## clean (110) facet of Mo, reaction MoO2Cl2 → MoO2Cl* + Cl* at a full inhibitor layer of trimethoxy(phenyl)silane (bound by SiPh(OMe)3 → SiC9H13O3* + ½ H2; 1.3 per nm²), 1.54 nm² cell
rev-vdW-DF2//r2SCAN+rVV10 results
remark: not checked against measurements; an unconfirmed saddle
transition-state energy relative to the separated reactants: -4.04 eV
activation barrier from the adsorbed state: 0.23 eV

## Se substituting for W in an isolated 2H-WSe2 monolayer biaxially stretched by 2%
dielectric-dependent range-separated hybrid r2SCAN results
remark: such values missed their lab check
(0/+1) CTL above the VBM: 0.46 eV
donor ionization energy (0/+1): 1.83 eV
vacuum-aligned ε(+1/0): -5.39 eV
acceptor ionization energy (-1/0): 1.60 eV
(-1/0) CTL below the CBM: 0.69 eV
vacuum-aligned ε(0/-1): -4.25 eV

## gaseous SiH3OCH(CH3)2, 10 Pa in 100 Pa of N2
unimolecular rate theory on ωB97M-V//PBE0-D3(BJ) results
remark: this method missed its lab check on main-group rates
log10(k_tot/s⁻¹) for one-step unimolecular decomposition at 100 °C: -21.5
log10(k_tot/s⁻¹) for one-step unimolecular decomposition at 200 °C: -14.1
log10(k_tot/s⁻¹) for one-step unimolecular decomposition at 300 °C: -9.3
log10(k_tot/s⁻¹) for one-step unimolecular decomposition at 400 °C: -5.8
thermal decomposition temperature, defined by k = 0.01 s⁻¹ for total one-step unimolecular decomposition: 560 °C

## gas-phase reaction W(C6H6)2 → W(cyclo[CCHCHCHCHCH])(C6H6) + H
a collision-limit estimate on ωB97M-V//PBE0-D3(BJ) with Lindemann falloff results
remark: not checked against measurements
common logarithm of an upper bound to k in s⁻¹ at 300 °C, N2 bath gas at 100 Pa: -18.5

## Si dangling bond back-bonded to two N and one O near the Si4O5N2/Si(001) interface, 1.9 Å into the amorphous Si4O5N2 from interface 1, total charge 0, reaction: Si-H + NH3 → Si-NH2 + H2
HISS results
remark: one path at one site in one model; a route with other bond changes is lower; an end point may not be fully relaxed; more than one step, with one saddle converged; the path dips below its start; not checked against measurements
forward reaction barrier: 2.53 eV

## polar orthorhombic (Pca21) ZrO2 with Ca on 3.12% of the cation sites and compensating vacancies on 1.56% of the O sites, (001) film at 0% biaxial strain, one quasi-random Zr31CaO63 cell, uniform polarization reversal through the tetragonal structure
DFT (PBEsol) results
remark: the same calculation in r2SCAN+rVV10 missed its lab check; real films switch at far lower fields
forward-switching intrinsic Ec, from the steepest gradient of the energy–polarization path: 7.9 MV/cm
theoretical intrinsic coercivity from the steepest slope of the polarization-reversal path, backward: 5.9 MV/cm

## amorphous Ga2O3, Ga atom (neighbours O at 1.77, 1.82, 1.87 and 1.88 Å; nearest metal Ga at 2.80 Å; 5.43 Å from the defect) at an O vacancy holding one H (charge 0; as H on metal; the missing O was bonded to 3 Ga; nearest metals Ga at 1.7 Å, Ga at 1.8 Å, Ga at 2.4 Å, Ga at 3.0 Å and Ga at 3.2 Å)
r2SCAN meta-GGA results
remark: not checked against measurements; a learned potential made the glass; this method's Ga and In couplings were 30 to 70% too small in two measured radicals; the isotropic part lacks core polarization; this form is never the stable one in HSE06
⁶⁹Ga Fermi-contact hyperfine constant: 28.8 MHz
principal ⁶⁹Ga hyperfine coupling constant of smallest magnitude: 27.0 MHz
⁶⁹Ga hyperfine coupling Ayy (intermediate-magnitude principal value): 27.4 MHz
principal value of A(⁶⁹Ga) with the largest magnitude: 32.1 MHz

## a-SiO2/a-InGaZnO4 stack (model 2), Zn atom (bonded to 5 O at 1.91 to 2.20 Å; 1.2 Å into the amorphous InGaZnO4 from the interface) in a stack
r2SCAN ΔSCF on HSE06 geometries results
remark: atoms' shifts narrowly missed their lab check; one small model of the interface
zinc 2p binding energy minus its average over the interior of the amorphous InGaZnO4 layer: -0.21 eV

## Si(001)-2×1 with adsorbed H on all spectator sites, band of the symmetric Si-H stretch of SiH3 bonded to Ge (one mode per cell) at the reacting site after the step SiH4(g) → SiH3* + H* (at the two atoms of one dimer (bare Ge and bare Ge)), 2.4 nm² cell
DFT (PBEsol) results
remark: not checked against measurements; the product may have lower forms
integrated IR absorption intensity per cell, polarised along the surface normal: 19 km/mol

## ScNiGe in Pnma, r2SCAN structure, axes b < a < c
r2SCAN + Boltzmann transport with a constant mean free path results
remark: this method missed its lab check; so anisotropic that a polycrystal's value can lie far from the mean
Hall carrier density at 295 K from the absolute value of the average Hall coefficient: 2.21 ×10²² cm⁻³
μH/λ at 295 K (mean free path λ in nm): 1.69 cm2/V·s

## elementary step Al(CH3)3Cl* + Rh(PF3)2* → Rh(CH3)(PF3)2* + Al(CH3)2Cl* on Al/Rh-terminated RhAl(110)
harmonic transition-state theory on rev-vdW-DF2 results
remark: this method missed its lab check on barriers; only an estimate, as no saddle converged; further bonds break past the saddle
log10 of the reverse rate coefficient in s⁻¹ per surface site at 300 °C, for unit coverages of the reacting species: 0.9

## indium monophosphide, Ga_P, net spin 3 μB at charge +1 and 2 μB at charge 0
HISS results
remark: the same atoms are lower as another defect; the spin is unsure; this method missed its lab check
(0/+1) CTL above the VBM: 0.63 eV
donor ionization energy (0/+1): 1.10 eV

## amorphous SiO2 with 4.1 OH per nm², bis(ethylcyclopentadienyl)ruthenium adsorbed on a full inhibitor layer of 2,2,6,6-tetramethyl-3,5-heptanedione (enol) (bound by Hthd + OH* → C11H19O2* + H2O; 1.4 per nm²), less one molecule per cell,, 1.45 nm² cell
transition-state theory on r2SCAN+rVV10 results
remark: not checked against measurements; one patch of a glass that a learned potential made; the slab has a lower form; with estimated vibrations
molecular desorption activation energy from the local Arrhenius slope at 250 °C: 0.88 eV
log10 of the pre-exponential factor for molecular desorption in s⁻¹ at 250 °C: 18.2
log10 k_des (k_des in s⁻¹) for desorption of the intact molecule at 150 °C: 7.7
log10 k_des (k_des in s⁻¹) for desorption of the intact molecule at 250 °C: 9.8
log10 k_des (k_des in s⁻¹) for desorption of the intact molecule at 350 °C: 11.1

## monoclinic zirconium(IV) oxide, Y_Zr–Cl_O complex, charge +4, at a 3-fold site of O, C1 symmetry, atom: the defect's Cl, with 4 O, 3 Zr and 1 Y as neighbours
PBEsol at r2SCAN's lattice results
remark: the structure may be metastable in r2SCAN; may depend on the cell's size and k-points
highest local vibrational mode (LVM) frequency with only this atom allowed to move: 450 1/cm

## AlBrI3 adsorbed on Al-terminated Al3Ti(110)
r2SCAN+rVV10//rev-vdW-DF2 results
remark: the same calculation in rev-vdW-DF2 missed its lab check
reaction energy to form it from solid aluminum and gaseous HBr, HI and H2: -5.94 eV

## θ-aluminum(III) oxide, V_Al, in its lowest form at each charge
HSE06 hybrid DFT results
remark: the supercell may bias an open shell's anisotropy; not checked against measurements
∂E^f/∂ε_biax, (001) plane, tensile ε > 0, q = -1, EF = VBM: 169 meV/%
slope of defect formation energy vs. tensile strain, uniaxial stress along [100], charge -1, Fermi level at the valence band edge: 9 meV/%